Computed values

CsNa3TiO4 [P-1] was studied in r2SCAN shifted to the HSE06 gap, where its index of refraction at 589 nm along a principal axis tilted 31° from b equals 1.74, its 589 nm refractive index for polarization 25° off the c-axis equals 1.75 and its refractive index at 589 nm nearly normal to the bc plane equals 1.76. Cs2ZrMo3O12 [C2/c] was studied in r2SCAN shifted to the HSE06 gap, where its refractive index along the c axis at 589 nm equals 1.85, its refractive index along the b axis at 589 nm equals 1.89 and its n(589 nm) for E ⊥ bc equals 1.91. Within r2SCAN shifted to the HSE06 gap, orthorhombic AgSCN [Pnnm] is found to have a refractive index along the a axis at 589 nm of 2.05, a refractive index along the b axis at 589 nm of 2.23 and a refractive index along the c axis at 589 nm of 1.85. Within r2SCAN shifted to the HSE06 gap, CsIn(HPO4)2 [P-1] is found to have a 589 nm refractive index for polarization 7° off the c-axis of 1.61, a refractive index at 589 nm nearly normal to the bc plane of 1.62 and an index of refraction at 589 nm along a principal axis tilted 32° from b of 1.63. Li2TeCl6 [P-31m] was studied in r2SCAN shifted to the HSE06 gap with spin–orbit coupling, where its RI at 589 nm (polarization ⊥ c) equals 2.28 and its refractive index along the c axis at 589 nm equals 2.21. α-triphosphorus pentanitride [C2/c] was studied in r2SCAN shifted to the HSE06 gap, where its 589 nm refractive index for polarization 54° off the c-axis equals 1.88, its refractive index along the b axis at 589 nm equals 1.92 and its refractive index at 589 nm for light polarized at 28° to a equals 1.98. Na2CaPbCl6 [R3] was studied in r2SCAN+rVV10 shifted to the HSE06 gap, where its RI at 589 nm (polarization ⊥ c) equals 1.80 and its refractive index along the c axis at 589 nm equals 1.79. Within r2SCAN+rVV10 shifted to the HSE06 gap, RbEuPS4 [P21/m] is found to have a 589 nm refractive index for polarization 34° off the c-axis of 2.13, a refractive index at 589 nm for light polarized at 15° to a of 2.24 and a refractive index along the b axis at 589 nm of 2.26. Ca2Pt3O8 [R-3m] was studied in r2SCAN shifted to the HSE06 gap, where its RI at 589 nm (polarization ⊥ c) equals 2.38 and its refractive index along the c axis at 589 nm equals 2.13. CuGa2AsSe2 [Cmc21] was studied in r2SCAN shifted to the HSE06 gap, where its refractive index along the a axis at 589 nm equals 3.52, its refractive index along the b axis at 589 nm equals 3.73 and its refractive index along the c axis at 589 nm equals 3.56. Within r2SCAN shifted to the HSE06 gap, RbGdTe2O8 [C2/c] is found to have a refractive index along the b axis at 589 nm of 1.94, a 589 nm refractive index for polarization 17° off the c-axis of 1.95 and a refractive index at 589 nm for light polarized at 56° to a of 1.98. TaC10N2H10Cl4 [C2/m] was studied in r2SCAN+rVV10 shifted to the HSE06 gap, where its refractive index along the b axis at 589 nm equals 1.77, its 589 nm refractive index for polarization 30° off the c-axis equals 1.92 and its refractive index at 589 nm for light polarized at 56° to a equals 2.56. RbNaPtP2 [Cmcm] was studied in r2SCAN shifted to the HSE06 gap, where its refractive index along the a axis at 589 nm equals 3.15, its refractive index along the b axis at 589 nm equals 4.32 and its refractive index along the c axis at 589 nm equals 3.92. Within r2SCAN+U shifted to the HSE06 gap, K2CePuO4 [P2/m] is found to have a 589 nm index of refraction with vibration direction nearly normal to (001) of 1.90, a refractive index at 589 nm for light polarized at 5° to a of 2.16 and a refractive index along the b axis at 589 nm of 2.20. C10H13BrO4S [P-1] was studied in r2SCAN+rVV10 shifted to the HSE06 gap, where its index of refraction at 589 nm along a principal axis tilted 43° from b equals 1.67, its refractive index at 589 nm for light polarized at 30° to a equals 1.73 and its 589 nm refractive index for polarization 37° off the c-axis equals 1.78. K2RuF8 [C2/m] was studied in r2SCAN shifted to the HSE06 gap, where its refractive index along the b axis at 589 nm equals 1.51, its refractive index at 589 nm for light polarized at 21° to a equals 1.54 and its 589 nm refractive index for polarization 45° off the c-axis equals 1.66.